With r2SCAN ΔSCF on r2SCAN+rVV10 geometries, we obtain for a C atom (bonded to H and 2 C; one of 3 alike) of intact adsorbed pyridine on α-cristobalite SiO2(101) with 4.9 F per nm² (coverage 0.61 per nm²) (remark: not checked against measurements) a core-level C 1s binding-energy shift (relative to C bonded to H and 2 C in gaseous pyridine, 1.39 and 1.39 Å from its heavy neighbours) of 0.99 eV, an initial-state part of the C 1s shift (relative to C bonded to H and 2 C in gaseous pyridine, 1.39 and 1.39 Å from its heavy neighbours) of 1.65 eV and a final-state (screening) part of the C 1s shift (relative to C bonded to H and 2 C in gaseous pyridine, 1.39 and 1.39 Å from its heavy neighbours) of -0.66 eV.